Computed values

crystal	space group	case	theory	nearest-neighbour H–Ge distance, charge state +1 [angstrom]	displacement of H from the lattice site in charge state +1 [angstrom]	nearest-neighbour H–Ge distance, charge state -1 [angstrom]	displacement of H from the lattice site in charge state -1 [angstrom]
Ge4Se3S	P-1	H substitutional on Se (H_Se), atomically ordered alloy, substitution at the 2i Wyckoff site, 3 neighbouring Ge atoms, average site–Ge distance 2.57 Å	r2SCAN+rVV10	1.81	0.94	1.61	1.35